With DFT-HSE06, we obtain for SnTe2 [I4/mcm] a calculated bandgap energy of 0.00 eV.
With DFT-r2SCAN, we obtain for the (100) surface of Ti7TaN8 [Fm-3m] a surface energy per unit area of 1.50 J/m2.
With DFT-r2SCAN, we obtain for CaYF5 [C2/c] an electronic contribution to the dielectric constant from r2SCAN of 2.39.
With r2SCAN+rVV10, we obtain for Mg2Al2O5 [Ima2] a ρ of 3.51 g/cm3, a formation energy with respect to competing phases of 143 meV per atom and an E_coh per atom of 5.92 eV atom⁻¹.
Calculations on CeTeO5 [C2/c] with G0W0@r2SCAN, before the exciton yield a calculated G0W0 band gap without excitonic effects of 4.26 eV.
Calculations on the (150) Rh2ZnB surface [Cmcm] with DFT-r2SCAN yield a surface energy per unit area of 1.86 J/m2.
With DFT-HSE06, we obtain for InNbO3 [Fd-3m] an E_form of -2.13 eV atom⁻¹.
With DFT-r2SCAN, we obtain for Ti6C5F [C2/m] an E_form of -1.27 eV atom⁻¹.
With DFT-r2SCAN, we obtain for Fe2Co5 [C2/m] a degree of elongation of the equilibrium particle shape of 1.01, a flatness of the Wulff construction of 1.02, a mean surface energy of the equilibrium morphology of 2.626 J/m2, a nanoparticle formation energy (size 5 nm) of 0.119 eV atom⁻¹ and a sphericity Ψ of the equilibrium particle shape of 0.94.
Calculations on Ba3PtO4 [I4/mmm] with DFT-HSE06 yield a calculated bandgap energy of 3.07 eV.
With DFT-r2SCAN, we obtain for Sc6Rh2In [Immm] an E_form of -0.63 eV atom⁻¹.
With r2SCAN+rVV10, we obtain for PbTi3O7 [P21/m] a magnetic moment per atom of 0.00 μ_B/atom.
With the study of doping limits (r2SCAN, against HSE06's band edges), we obtain for Sr3Ga2P4 [C2/c] an n-type doping limit below the CBM of 0.06 eV, an E_pin(p-type) − E_VBM of -0.24 eV and a min(n-type doping limit below CBM, p-type doping limit above VBM) of -0.24 eV.
With DFT-PBEsol, we obtain for La3AuSi3 [Imm2] a ρ of 6.91 g/cm3, a formation energy with respect to competing phases of 37 meV per atom and a N(E_F) of 0.89 per eV per atom.
With DFT-r2SCAN, we obtain for Mo3N2 [R-3m] a shear modulus G of 155 GPa and an elastic modulus of 404 GPa.
With r2SCAN+U, we obtain for Ba3MnO5 [I4/mcm] a shear modulus G of 36 GPa and an elastic modulus of 95 GPa.
Calculations on the O interstitial (O_i) in Sc4HfN5 [Immm] with DFT (LDA) yield a binding energy of an extra oxygen atom to the host lattice of -0.09 eV, a lattice volume expansion due to a single oxygen interstitial of 12.2 Å³ and a change in total cell magnetisation on addition of one oxygen atom of 0.00 Bohr magnetons.
Calculations on the (10-1) surface of YIn7Se20 [Cm] with r2SCAN+rVV10 yield a surface energy per unit area of 0.15 J/m2.
Calculations on a neutral vacant Au site (Va_Au) in NdAuSb2 [P4/nmm] (Au-rich) with r2SCAN+rVV10 yield a ΔE_f of 0.37 eV.
With r2SCAN+U, we obtain for ScMo2O6 [P21] a ρ of 5.28 g/cm3 and a formation energy with respect to competing phases of 33 meV per atom.
Calculations on Ba2UO5 [C2/c] with HSE06 with spin-orbit coupling where it matters, at 300 K yield an electron density-of-states effective mass (HSE06) of 18.05 m_e.
With DFT-r2SCAN, we obtain for K4ZnAs2 [R-3m] a shear modulus G of 8 GPa and an elastic modulus of 21 GPa.
With DFT-r2SCAN, we obtain for Mn3Ni5 [Cmmm] a lowest formation energy of an A_B + B_A antisite defect pair of 0.06 eV.
With DFT-r2SCAN, we obtain for Mg3PdAl4(HPO4)4(PO4)4·8H2O [P1] a bulk modulus of 42 GPa.
Calculations on Sc2HfN3 [C2/m] with r2SCAN+rVV10 yield a ρ of 7.57 g/cm3, a formation energy with respect to competing phases of -3 meV per atom, an E_coh per atom of 7.16 eV atom⁻¹ and a N(E_F) of 0.17 per eV per atom.
With DFT-HSE06, we obtain for Y15Ag16InSe32 [P1] an E_form of -1.36 eV atom⁻¹.
With G0W0 with the Bethe-Salpeter equation (from r2SCAN), we obtain for Ba2(CN2)I2 [C2/m] a lowest direct exciton energy (G0W0+BSE) of 4.77 eV and a calculated binding energy of the exciton associated with the optical gap of 1.10 eV.
With DFT-r2SCAN, we obtain for palmierite-type strontium orthovanadate an electron polaron level below the CBM of 2.03 eV and an energy gain on self-trapping of an excess electron of 0.85 eV.
Calculations on MgNiIn [P63/mmc] with DFT-r2SCAN yield a magnetic moment per atom of 0.00 μ_B/atom.
Calculations on Mn17Fe13O40 [P-1] with r2SCAN+U yield a shear modulus G of 58 GPa and an elastic modulus of 157 GPa.
Calculations on the (211) Mg16HfSn7Ge8P32 surface [I-4] with DFT-r2SCAN (remark: may be polar) yield a surface energy per unit area of 0.90 J/m2.
With DFT-r2SCAN, we obtain for the (10-14) LuFe2Co surface [R-3m] a surface energy per unit area of 2.10 J/m2.